According to HSE, the (101) surface of rutile VO2 (P42/mnm) (9.5 Å film) (remark: doubtful: it includes the strain energy of another functional's geometry) has a surface energy γ of 0.88 J/m2.
At the optB86b-vdW level, a (100)-oriented surface of ScIrGa (Pnma) (d$_{slab}$ = 12.6 Å) (remark: doubtful: it includes the strain energy of another functional's geometry) shows a surface energy γ of 1.70 J/m2.